Calculated properties

Crystal, System, Method, Remark, Result
amorphous In-Ga-Zn oxide (In:Ga:Zn = 3:1:1), "O atom (bonded to 2 In, 1 Ga and 1 Zn; 2.22 Å from the defect) at an O vacancy holding one H (charge -1; as H on metal; the missing O was bonded to 2 In and 2 Zn; nearest metals Ga at 1.6 Å, In at 1.6 Å, Zn at 2.1 Å, Ga at 3.2 Å and Zn at 3.4 Å)", HSE06 on r²SCAN geometries, "such values missed their lab check; a learned potential made the glass; it may ionize in a larger cell; metals trap two of the electrons, and in HSE06 such forms are almost never as stable as charge +1", ¹⁷O C_Q 2.72 MHz
GaMe adsorbed on α-cristobalite SiO2(101) with 4.9 single silanols per nm², "molecular adsorbate, areal density 0.61 nm⁻²", r²SCAN+rVV10, "at best metastable, as a reacted form is lower in r2SCAN+rVV10", net charge of the adsorbed species by Bader partitioning 0.10 e; E_vac(after adsorption) − E_vac(before adsorption) 0.01 eV